Simulation summary

1. AgAlSe2 in P3m1, +0.75% uniaxial strain along [1-100]: DFT-r2SCAN (remark: without LO-TO splitting) ω_max(Γ) 360 1/cm